When the (11-20) surface of CuCrS2 (R3m) (5.2 Å film) is calculated with SCAN, the work function is 5.30 eV.

We ran DFT-PBEsol on the (10-10) facet of PdZn5 (P-62m) (d_slab = 8.2 Å) and found that its theoretical band gap is 0.00 eV.

We ran r²SCAN+rVV10 on a V_O× center (5-fold site) in C2BiO3 (C2/m) (36-atom cell, chemical potentials of the pure elements) (remark: doubtful: it includes the strain energy of another functional's geometry) and found that its defect formation energy is 3.94 eV.

We ran mTASK on the (11-20) facet of MgPbSnSe3 (P3m1) (d_slab = 8.3 Å) and found that its electron affinity is 2.23 eV.

When the (110) facet of TaW4Ir5 (P4/mmm) (d_slab = 7.8 Å) is calculated with optB88-vdW, the work function is 4.54 eV.

When a Rh_Si center in trimanganese silicide (Fm-3m) (25% Rh substitution) is calculated with PBEsol+DMFT (remark: doubtful: the result may owe much to the strain of another method's geometry), the largest lasting moment of a d shell in the paramagnet is 2.849 μB and the largest instantaneous moment of a d shell is 3.178 μB.

We ran DFT-HSE06 on the (100) facet of ordered Mg0.5Hg0.5Se (Pna21) (d_slab = 11.1 Å) and found that its surface energy is 0.27 J/m2.

We ran optB88-vdW on a Cu_Ta center in tantalum diboride (P-3m1) (1 of 18 replaced) and found that its density of states within about 0.4 eV of the Fermi level is 0.293 states/eV per atom.

When Zn substituting for In (next to 3 P and 1 Sb) in In2Al4P3Sb3 (P3m1) (1 in 8) is calculated with r²SCAN0 (remark: doubtful), the net spin moment of the cell is 0.000 μB and the largest spin moment on one atom is 0.000 μB.

We ran DFT-PBEsol on a Co_Si center in Pd3Ni3GeSi2 (P31m) (1 of 6 replaced) and found that its density of states within about 0.4 eV of the Fermi level is 0.474 states/eV per atom, its spin polarisation near the Fermi level is -27.65 %, its net spin moment of the cell is 3.14 μB and its largest spin moment on one atom is 1.984 μB.

We ran BLYP on the (11-20) facet of FeCo2Ni (R3m) (d_slab = 4.9 Å) and found that its net moment is 1.71 μB/atom.

When an Al_Mn center in manganese ditelluride (Cmcm) (1 of 8 replaced) is calculated with PBEsol+DMFT, the largest lasting moment of a d shell in the paramagnet is 3.425 μB and the largest instantaneous moment of a d shell is 3.600 μB.